Computed values

At the rev-vdW-DF2 level, MoOCl3* → MoCl3* + O* on Mo(110) with 10.7 × 10¹⁴ O atoms/cm² present beforehand (1.12 nm² surface supercell) (remark: this method missed its lab check on clean surfaces' barriers; the layer has a lower arrangement that the search missed; the barrier may be far too high, as the path may not begin at the reactant's lowest pose; the layer rearranges into a higher form than its reference, and a lower one may exist; only an estimate, as no saddle converged) shows an energy of the transition state relative to the gas-phase reactant of -1.43 eV and an energy of the transition state less that on the clean surface, both relative to the gas of 3.37 eV. According to optB88-vdW//rev-vdW-DF2, the reaction (CH3)3CNH2* → CH3C(CH2)(CH3)NH2* + H* on Ir(111) precovered with 6.8 Cl per nm² (1.03 nm² cell) (remark: the same calculation in rev-vdW-DF2 missed its lab check on clean surfaces' barriers; any barrier to entering the layer is left out) has an energy of the transition state relative to the gas-phase reactant of -0.85 eV. At the r²SCAN+rVV10//rev-vdW-DF2 level, RhCl3* → RhCl2* + Cl* on Rh(111) precovered with 9.9 Si/nm² (1.01 nm² surface supercell) (remark: the same calculation in rev-vdW-DF2 missed its lab check on clean surfaces' barriers; the slab's lower magnetic state isn't used) shows an energy of the transition state relative to the gas-phase reactant of -6.93 eV. At the r²SCAN+rVV10//rev-vdW-DF2 level, the dissociation of adsorbed CH3CH(CH3)OH into adsorbed CH3CH(CH3)O and H on Ru(0001) with 1.9 preadsorbed Cp ligands per nm² (1.59 nm² surface supercell) (remark: the same calculation in rev-vdW-DF2 missed its lab check on clean surfaces' barriers; any barrier to entering the layer is left out) shows an energy of the transition state relative to the gas-phase reactant of -0.26 eV.